compound	space group	functional	states at the Fermi level [per eV per atom]
Ti2FeCoRh2Al2	P-4m2	DFT (r2SCAN)	0.17